Calculated properties

HSE06 gives a Rh substitutional on Sc in cubic scandium sesquioxide (space group Ia$\bar{3}$) (on the 8a site with 6 O neighbours at a mean 2.12 Å) a FWHM at room temperature of the luminescence from hole capture by a centre of charge -1 of 0.79 eV. HSE06 gives a Mn substitutional on Zr in monoclinic zirconium(IV) oxide (space group P2$_1$/c) (charge -1, spin 2, about C1 symmetry, nucleus: Mn with 6 O at 1.89 to 2.28 Å, part of the defect and with the most spin) (remark: transition-metal guests' couplings missed their lab check; the orbital term is left out, and may be large) a lowest-magnitude ⁵⁵Mn principal HFCC A$_{ii}$ of -66.2 MHz, a principal value of A(⁵⁵Mn) with the second-largest magnitude of -150 MHz, a largest-magnitude principal value of the ⁵⁵Mn hyperfine tensor of -165 MHz and a ⁵⁵Mn A$_{iso}$ (core-polarisation contribution) of -248 MHz. PBEsol gives the band of the symmetric C-H stretch of CH3 bonded to N (2 modes per cell) at the reacting site after the step SiMe3(NMe2) → SiMe3* + NMe2* on bare Cu(111) (0.9 nm² cell) (remark: not checked against measurements; the product may have lower forms) an infrared intensity I$_⊥$ (per cell, field perpendicular to the surface plane) of 0.2 km/mol. r²SCAN predicts that a defect pair of an O substitutional on N and a B substitutional on Si in beta-trisilicon tetranitride (on the N site with 3 Si neighbours at a mean 1.74 Å, net spin 1 μB at charge -1 and 0 μB at charge -2, in a metastable form at charge -1) (remark: one charge is never the lowest (negative U); the pair isn't bound at some charges; such values missed their lab check) has a structural relaxation energy of the q = -1 state from the atomic positions of the q = -2 state of 1.71 eV, a Huang-Rhys parameter for charge state -1, from the relaxed geometry of charge state -2 of 32, an effective phonon energy ħΩ in charge state -1, along the -1/-2 configuration coordinate of 50 meV, a structural relaxation energy of the q = -2 state from the atomic positions of the q = -1 state of 1.65 eV, a Huang-Rhys parameter for charge state -2, from the relaxed geometry of charge state -1 of 25 and an effective phonon energy ħΩ in charge state -2, along the -1/-2 configuration coordinate of 62 meV. HISS predicts that a Ga DB (N_3 back-bonds) with added H, SiO$_2$ on polar GaN, near-interface (0.6 Å into the GaN from interface 1, the Ga face, (0001), of GaN against SiO2) (remark: one site in one model; a lower structure may be missing; not checked against measurements) has a passivation energy ΔE$_{pass}$ w.r.t. molecular H$_2$ at E$_F$ − E$_{VBM}$ = E$_g$/2 in GaN (< 0 if exothermic) of 0.22 eV. CCSD(T)//ωB97X-D3(BJ) gives the gas-phase reaction IrClF5 + HCl → IrCl2F4 + HF (remark: the same calculation in ωB97M-V missed its lab check on activation energies; one step's saddle wasn't found in DFT; strong spin-orbit coupling is left out; its basis overbinds saddles with such heavy atoms, so the barrier is probably too low) a H(TS) − H(separated reactants) at 298 K, quartet path, step 2 of 2 of 63.4 kJ mol⁻¹. rev-vdW-DF2 gives Zr(cyclo[C(CH3)CHCCHCH])(CH3O)(MeCp)(CH3) adsorbed on Al-terminated D023-ZrAl3(110) (remark: this method missed its lab check) an E$_{form}$ using solid Zr and CH$_4$, H$_2$O and H$_2$ gases as references of 9.78 eV. optB88-vdW//rev-vdW-DF2 predicts that the reaction 7 AlH3(N(CH3)3)(g) + 3 [CuI]3(g) → Cu9Al4(s) + 3 AlI3(g) + 7 N(CH3)3(g) + 21/2 H2(g) (remark: this method missed its lab check, putting depositions too far uphill) has a reaction energy without zero-point or thermal corrections of -8.45 eV, a reaction free energy at 200 °C with each gas at 1 bar of -14.34 eV, a reaction free energy at 300 °C with each gas at 1 bar of -15.47 eV and a reaction free energy at 400 °C with each gas at 1 bar of -16.63 eV. HSE06 ΔSCF on r2SCAN geometries predicts that a defect pair of a Ga substitutional on Hf and a C substitutional on O in hafnium zirconate (space group Pc) (polar orthorhombic phase, Hf and Zr in alternate (001) planes, charge +1, on the O site with 2 Hf at 2.12 to 2.24 Å and 2 Zr at 2.15 to 2.26 Å, atom: Ga with 4 O at 1.86 to 2.05 Å and 1 C at 1.93 Å, part of the defect) (remark: such values missed their lab check, which had only other elements) has a Ga 2p core-level shift with respect to Ga_Hf in the -1 charge state of -0.46 eV. HSE06 on r2SCAN geometries predicts that an O atom (bonded to 1 Ga and 2 Zn; 3.68 Å from the defect) at an O vacancy with one H 3.1 Å away (charge -1; as H on metal; the missing O was bonded to 2 Ga and 1 Zn; the metals nearest to the vacant site are In at 1.8 Å, Zn at 2.1 Å, Ga at 2.7 Å, In at 3.0 Å and Ga at 3.1 Å) in amorphous indium gallium zinc oxide with an atomic ratio of In:Ga:Zn = 1:1:2 (remark: such values missed their lab check; a learned potential made the glass; it may ionize in a larger cell; metals trap two of the electrons, and in HSE06 such forms are almost never as stable as charge +1) has a ¹⁷O quadrupole coupling constant (C_Q) of 6.12 MHz. optB88-vdW//rev-vdW-DF2 gives the reaction Al(C2H5)(Cp)* → Al(C2H5)* + (Cp)* on Al-terminated Ni2Al3(10-11) (remark: this method puts whole depositions too far uphill; an adsorbate's ring lies on the surface, and has nearly left its metal) a Δ$_r$E for separately adsorbed species of -0.63 eV. r²SCAN predicts that an O atom (bonded to 2 In and 1 Zn; to 3 In and 1 Zn without the defect; 3.64 Å from the defect) at interstitial H (charge -1; as H on metal; nearest metals Zn at 1.6 Å, In at 2.0 Å, Zn at 2.4 Å, Zn at 2.7 Å and Zn at 3.1 Å) in amorphous In-Zn-O with In:Zn = 1:1 (remark: such values missed their lab check; a learned potential made the glass; usually not the lowest form at this charge; includes a lasting rearrangement of the glass) has a ¹⁷O quadrupole coupling constant (C_Q) of -2.71 MHz and an electric field gradient asymmetry parameter of 0.55. binary-encounter-Bethe (BEB) theory on G0W0 levels//ωB97X-D3(BJ) gives gaseous RhH(chd) (name: (1,3-cyclohexadiene)hydridorhodium) (remark: not checked against measurements) an electron-impact TICS at 8 eV of 0.0943 Å², an electron-impact TICS at 10 eV of 1.26 Å², an electron-impact TICS at 12 eV of 2.83 Å², an electron-impact TICS at 15 eV of 5.77 Å², an electron-impact TICS at 20 eV of 10.8 Å² and an electron-impact TICS at 30 eV of 17.7 Å². r²SCAN gives a Si substitutional on Al in alpha-aluminum(III) oxide (space group R$\bar{3}$c) (net spin 1 μB at charge 0 and 0 μB at charge -1, in a metastable form at charge 0) (remark: it has rearranged away from the named sites; one charge is never the lowest (negative U)) a mass-weighted atomic displacement between the relaxed 0 and -1 charge states of 1.86 amu^½ Å and a maximum atomic displacement between charge states 0 and -1 of 0.17 Å. LAK on r2SCAN geometries gives an H atom (neighbours Zn at 1.70 Å (which has 3 O), Zn at 1.71 Å (3 O); nearest O at 2.88 and 2.88 Å) at an O vacancy holding two H (charge 0; as two H on metals; the missing O was bonded to 1 Ga and 3 Zn; nearest metals Ga at 1.8 Å, Zn at 2.0 Å, Zn at 2.7 Å, Zn at 2.8 Å and Zn at 3.1 Å) in amorphous Ga-Zn-O with Ga:Zn = 1:5 (remark: such values missed their lab check, which had only other elements; a learned potential made the glass) a nuclear quadrupole coupling constant C_Q of ²H of 0.053 MHz and an electric field gradient asymmetry parameter of 0.50. HSE06 on r2SCAN geometries gives a Ga atom (bonded to 4 O at 1.81 to 1.91 Å) in amorphous In-Ga-O with In:Ga = 1:5 (defect-free, quenched sample 6) (remark: such values missed their lab check; a learned potential made the glass) a ⁷¹Ga quadrupolar coupling constant C_Q of 27.5 MHz. r2SCAN+rVV10 gives the reaction Bi (adatom) + P (top layer) → Bi (top layer) + P (adatom) (an adatom's exchange into the top layer) on clean (110) surface of InP (1.47 nm² cell) (remark: not checked against measurements) a reaction energy (ΔE$_{rxn}$) of 0.82 eV and a ΔE to the best-site product found of 0.61 eV. PBEsol on r2SCAN geometries predicts that Au migration by the interstitial mechanism in NbC (space group Fm-3m) (remark: not checked against measurements; the ideal crystal is unstable in this method) has a 3D migration barrier of 4.16 eV, a transition-state solution energy of Au, highest saddle, vs. elemental bulk Au of 12.53 eV, a relative energy of the true interstitial configuration, referenced to the most stable configuration with the atom on a host site of 2.26 eV and a direct interstitial hopping barrier (no intermediate substitutional configuration) of 1.90 eV. HSE06 gives interstitial H near the interface of Al2O3 on cation-terminated In0.5Ga0.5As(001) (0.6 Å into the amorphous Al2O3 from interface 1, the upper cation-terminated (001) face of In0.5Ga0.5As against Al2O3, bonded to 1 O at charge +1, bonded to 1 O at charge -1) (remark: one site in one model; the H stays a proton, with its electrons on the stack's own atoms; this method missed its lab check) an A$_{iso}$(115In) of the atom with the highest spin population, q = 0 of 7798.8 MHz. HISS gives a Co substitutional on Zn in zinc telluride (net spin 3 μB at charge 0 and 2 μB at charge -1) (remark: this method missed its lab check) a (0/−1) acceptor level above the valence band of 1.73 eV and a (0/−1) acceptor level below the conduction band of 0.90 eV. r2SCAN+rVV10 on r2SCAN geometries predicts that an extra La atom in amorphous SiOₓ with x = 1.75 (charge +1, Fermi level at mid-gap, mean over cells' lowest sites) (remark: not checked against measurements; the glass is a bond-switching model) has an insertion energy relative to bulk La of -1.09 eV and a formation energy with μ_La set to the energy of an isolated La atom of -5.31 eV. HSE06 gives Ga on Si's site next to Sn on Si's site in α-quartz SiO2 (space group P3221) (charge 0, spin 1/2, about C1 symmetry, nucleus: Sn with 4 O at 1.89 to 2.00 Å, part of the defect, 2.0 Å from the atom with the most spin) a Voronoi spin population of the atom of -0.007 electrons, an integrated s spin density inside the atomic PAW sphere of -0.008 electrons, a N$_p$↑ − N$_p$↓ in the atom's PAW sphere of -0.013 electrons, a d-orbital spin population in the atom's PAW sphere of 0.007 electrons and a f component of the site's PAW-sphere spin magnetisation of 0.004 electrons. RPBE ΔSCF on r2SCAN+rVV10 geometries predicts that a C atom (bonded to 3 H and C; C-C 1.51 Å; one of 3 alike) of intact adsorbed Hf(OEt)4 on pristine molybdenum (110) substrate (coverage 0.65 per nm²) (remark: its lab check passed, but had no case like this; a charge-transfer final state, so the main line may lie higher) has a C 1s binding energy (referenced to the Fermi level, calibrated to one measured line) of 285.42 eV. r2SCAN+rVV10 predicts that the band of the Ga-O stretch of OH bonded to Ga (the higher in wavenumber of 2 such; one mode per cell) at the reacting site before the step O-H* + O-AlCl2* → (O)2AlCl* + HCl (earlier: AlCl3 monomer binds at O-H and loses Cl as HCl) on OH-terminated amorphous InGaZnO$_4$ (6.9 OH nm⁻²) (1.2 nm² cell) (remark: one small patch, and a learned potential made the glass; other bonds also changed, which the equation doesn't show) has a mean bond length ⟨r⟩ of the stretching bonds of 1.793 Å and an interatomic force constant along the bond axis, from the Cartesian Hessian of 19.6 eV/Å². r2SCAN+rVV10 predicts that the reaction Si-O + HCl → Si-Cl + H-O of one molecule with one Si-O bond in borophosphosilicate glass with three B and two P to 14 Si (modelled as Si28B6P4O75) (at one 1.61 Å bond picked as typical, with the attacked Si bonded to 4 O, and the leaving O to 2 Si at an angle of 147° to the bond, at the transition state) (remark: the glass is a bond-switching model; the highest of 2 saddles) has an attacked-Si Bader charge of 3.22 e, a Bader charge on the leaving O atom of -1.52 e, a net Bader charge on the reacting molecule's Cl of -0.75 e and a q$_{Bader}$(transferred H) of 0.67 e. r2SCAN+rVV10 gives the tetragonal polymorph of HfO$_2$ (P42/nmc) with 3.12% of its cation sites taken by Sr and 3.12% by Mo (stress-free, one quasi-random Hf30SrMoO64 cell) (remark: not checked against measurements; the tetragonal cell is distorted, and is tetragonal only on average; the cell is held, and may deform if free) a mean optical dielectric constant of 4.78. r²SCAN predicts that a Zn atom (bonded to 4 O; 3.47 Å from the defect) at an O vacancy holding one H (charge +1; as H on metal; the missing O was bonded to 1 Ga and 3 Zn; nearest metals Zn at 1.7 Å, Zn at 2.1 Å, Ga at 2.7 Å, Zn at 2.7 Å and Ga at 3.5 Å) in amorphous In-Ga-Zn oxide (In:Ga:Zn = 1:3:6) (remark: such values missed their lab check; a learned potential made the glass) has a ⁶⁷Zn NQCC (C_Q) of 18.6 MHz and an electric field gradient asymmetry parameter of 0.54. r2SCAN-D4/SMD//B3LYP-D4 predicts that aqueous-phase rupture of the Si–O linkage by H2O in aluminum silicate modeled as the cluster Si(OH)$_3$-OAl(OH)$_2$(H$_2$O) (3 further explicit waters, in pure water, associative path) (remark: this method missed its lab check; the metal has fewer neighbors than in many solids, so may react far more easily than its film; the metal may hold too few waters; forms with a further bridge, which can be much lower, were left out) has a log10 of the pseudo-first-order Eyring rate constant per bond in s⁻¹ at 25 °C in pure water of -0.1. RPBE on r2SCAN geometries gives B on Ta's site in amorphous TaC (mean over sites) (remark: not checked against measurements; a learned potential made the glass) a substitutional formation energy referenced to bulk B and bulk Ta of 2.74 eV. harmonic transition-state theory on rev-vdW-DF2 predicts that the reaction Si3H8* → SiH3SiHSiH3* + H* on Ni-terminated δ-Ni2Si(100) (axes b < a < c) precovered with 5.7 CO per nm² (1.05 nm² cell) (remark: this method missed its lab check on clean surfaces' barriers; the layer rearranges into a higher form than its reference, and a lower one may exist; an adsorbate has partly split) has a log10 k$_b$ (s⁻¹ per site, unit coverages) at 300 °C of 6.0. r2SCAN ΔSCF on r2SCAN+rVV10 geometries predicts that a Mo atom (in F4Mo; bonded to 4 F, and to 2 Ta of the surface) of reacted MoF6 (split into F4Mo (on Ta) and 2 × F (on Ta)) on bare Ta(110) (coverage 0.81 per nm²) (remark: its lab check passed, but had no case like this; its calibration, in a metal, may not carry over; other products may be lower; less sure for a transition metal in a compound) has a Mo 3d5/2 binding energy (referenced to the Fermi level, calibrated to one measured line) of 228.21 eV. ωB97M-V/SMD//B3LYP-D4 predicts that the aqueous cleavage of the Si-O bond of Si(OSiH3)2(O⁻)-OSiH3 (a cluster model of SiO2 in an alkali) by OH⁻ (3 further explicit waters, etchant at 1 mol/L, associative path) (remark: this method missed its lab check; continuum solvation is poor at so high a charge) has a ΔG of the reactant complex vs. separated reactants (25 °C) of 25.2 kJ mol⁻¹, a free energy of TS1 (Si–O formation with H transfer) relative to the isolated reactants at 25 °C of 77.3 kJ mol⁻¹, a relative Gibbs energy of the intermediate adduct (25 °C, separated reactants taken as zero) of 33.4 kJ mol⁻¹, a relative free energy of TS2 at 25 °C (Si-O cleavage, separated reactants taken as zero) of 45.1 kJ mol⁻¹ and a relative Gibbs energy of the post-reaction complex (25 °C, separated reactants as zero) of -8.5 kJ mol⁻¹.